DFT results

| crystal | system | method | mean bond length from W to the ligand's alcohol O [Å] | mean bond length from W to oxo [Å] | mean bond length from W to hydroxide [Å] | mean bond length from W to water [Å] | number of hydrogen bonds donated to the outer waters | number of hydrogen bonds accepted from the outer waters |
|---|---|---|---|---|---|---|---|---|
| [WO₂(C₂H₄O₂)(OH)(H₂O)]⁻(aq) | octahedral, singlet, ligand bound by 2 alcohol O; ligand, in any protonation state: ethylene glycol | B3LYP-D4/C-PCM with 12 explicit outer waters | 2.057 | 1.755 | 1.917 | 2.388 | 3 | 7 |